Computed values

lithium fluoride (LiF), Se on the F site (Se_F), substituted fraction x = 1/16 by GGA-PBEsol -> mean distance from the doped site to its 6 nearest neighbours 2.467 Å, change in volume per atom 13.71 %
InGaS2 (No. 160), Sn on the Ga site (Sn_Ga), substituted fraction x = 1/7 by DFT-LDA (remark: doubtful: it includes the strain energy of another functional's geometry) -> substitution energy 1.45 eV
corundum-type In2O3 (R-3c), (0001) surface, 14.8 Å film by GGA-PBE -> ionization potential 6.31 eV [observed: In2O3 (Ia-3): ionisation energy = 8.15 eV]
C49 HfSi2 (Cmcm), (001) surface, 7.3 Å film by GGA-PBEsol -> surface energy 1.73 J/m2
LiCuCl2 (No. 156), (11-20) face, thickness t = 7.8 Å by PBEsol+D3(BJ) -> electron affinity 2.55 eV
cubic tungsten(VI) oxide, neutral missing W atom (V_W), simulation box of 32 atoms by GGA-PBEsol -> theoretical gap between filled and empty levels 0.000 eV
barium monosilicide (BaSi) (No. 63), (100) face, thickness t = 12.3 Å by DFT-LDA -> density of states within about 0.2 eV of the Fermi level 0.681 states/eV per atom
tetragonal scheelite BVO, (001) face, thickness t = 5.8 Å by r²SCAN -> ionization potential 7.58 eV
HfZrS2Se2 (No. 8) by optB88-vdW -> volume 24.2 Å³/atom
Na2H6SnO6 (No. 148), freestanding sheet, 2 ML by r2SCAN+D3(BJ) -> electron affinity 1.73 eV
NaSi2N3 (No. 8), neutral missing Na atom (V_Na), simulation box of 36 atoms by r2SCAN+D4 (remark: doubtful) -> net spin moment of the cell 0.481 μB, largest spin moment on one atom 0.092 μB
Pb2HfTiO6 (No. 87) by LDA+U -> electron effective mass 0.27 m_e
Sn3Si7C2 (No. 8) by r²SCAN -> volume 18.3 Å³/atom
Fe3Ag (No. 221) by EAM (force field) -> bulk modulus 112 GPa
SnGe5Si2 (P3m1) by r²SCAN -> density of states within about 0.4 eV of the Fermi level 0.059 states/eV per atom
Sc2GaAl3N6 (C2/m) by GGA-PBE -> volume 9.7 Å³/atom
TiSnS3Se (No. 156), neutral Se antisite on the S site (Se_S) (site 1 of 6), 36-atom supercell, referenced to the pure elements by r2SCAN+D3(BJ)-ATM (remark: doubtful: it includes the strain energy of another functional's geometry) -> formation energy 0.40 eV
ZrTiSi2 (No. 31) by GGA-PBEsol (remark: without LO-TO splitting) -> highest zone-center phonon 435 cm-1
Mg2MnB6 (No. 12) by SevenNet-0 (machine-learned potential) -> volume 8.4 Å³/atom
Pb2SSe (No. 10), (110) face, thickness t = 3.7 Å by GGA-PBEsol -> surface energy 0.53 J/m2
trichromium silicide (Cr3Si) (No. 225), (110) face, thickness t = 8.0 Å by vdW-DF-cx (remark: doubtful: it includes the strain energy of another functional's geometry) -> surface energy 2.94 J/m2
α-quartz silica (No. 152), (0001) face, thickness t = 5.5 Å by MACE-MPA-0 (machine-learned potential) -> surface energy 2.20 J/m2 [observed: SiO2 (quartz, P3121): mean surface energy = 0.78 J/m² (powder)]
MgCuO3 (R-3), (0001) surface, 9.1 Å film by r²SCAN -> ionization potential 7.96 eV
C15 NbCo2, Zr on the Nb site (Zr_Nb), substituted fraction x = 1/8 by GGA-PBE -> lattice constant a 6.755 Å, mean distance from the doped site to its 16 nearest neighbours 2.865 Å, change in volume per atom 1.099 %